| Formula | Symmetry | Functional | Result |
|---|---|---|---|
| Nb2NiOsSn2 | I-42d | r²SCAN shifted to the HSE06 gap | theoretical onset above band gap 0.65 eV; onset of direct absorption at 10 per μm 1.57 eV; direct absorption at 589 nm 66 per μm; efficiency of an ideal solar cell 0.5 μm thick by direct absorption 11.5 % |
| La3MoN5 | I4/mcm | r²SCAN with spin–orbit coupling | valence spin splitting 0.00 meV; valence spin splitting coefficient α 0.00 eV Å; conduction spin splitting 0.00 meV; conduction spin splitting coefficient α 0.00 eV Å |
| Cl12 Co1 Y7 | R-3, #148 | r²SCAN+rVV10 | electron mass (in the ab plane) 10 m_e; electron mass (along c) 3.1 m_e |
| Mo1 Ta6 | R-3m, #166 | r²SCAN | colour CIELAB (L*) 74; colour CIELAB (a*) 1; colour CIELAB (b*) -1; colour CIELAB (C*) 2 |
| Au1 Cu1 Sb1 | F-43m, #216 | r²SCAN | colour CIELAB (L*) 87; colour CIELAB (a*) -7; colour CIELAB (b*) -5; colour CIELAB (C*) 9 |
| Sr5Ca3Mn7FeO24 | Cm | HSE06 | theoretical gap of one spin 2.06 eV |
| NbCo2B4 | Immm | r²SCAN | volume 8.4 Å³ per atom |
| Cu1 Sc1 Si1 | P63mc, #186 | r²SCAN | reflectance (450 nm) 48 %; reflectance (550 nm) 57 %; reflectance (633 nm) 61 %; reflectance (650 nm) 61 % |
| Ir1 Ti1 Zn1 | Cmcm, #63 | r²SCAN | bulk modulus 186 GPa |
| Mg3Pd3Au2 | Pmmm | r²SCAN | volume 16.1 Å³ per atom |
| Cu5 Zn5 Zr2 | Pmmm, #47 | r²SCAN | width of hyperbolic range 0.00 eV; mean interband ε2 from 800 to 2500 nm 43 |
| Fe1 K3 Np2 O9 | P-3m1, #164 | r²SCAN | electron effective mass 13.00 electron masses |